First-principles data

bare Cu(111) surface relative to amorphous HfO$_2$ with 6.7 OH nm⁻², initial uptake of methoxo(methyl)bis(methylcyclopentadienyl)hafnium after the inhibitor (dimethylamino)trimethylsilane (100 Pa; a layer with a one-molecule gap in each cell wherever it stays), precursor at 10 Pa by transition-state theory on optB88-vdW//r2SCAN+rVV10 (no better than guessing on published processes) (remark: r2SCAN+rVV10 missed its lab check on sticking probabilities; first steps on ideal surfaces, not a film's selectivity; one patch of a glass that a learned potential made; the limits are for a further step that takes 1 s or no time; this approach missed its lab check on selectivity; uptake on Cu(111) may be too high; uptake on HfO2 is rough) -> lower limit of the common logarithm of the Cu(111)-to-HfO$_2$ uptake-rate ratio at 150 °C -10.3, lower limit of the common logarithm of the Cu(111)-to-HfO$_2$ uptake-rate ratio at 250 °C -0.3, upper limit of log10 of the uptake rate on Cu(111) over that on HfO$_2$ at 150 °C 7.6, upper limit of log10 of the uptake rate on Cu(111) over that on HfO$_2$ at 250 °C 6.3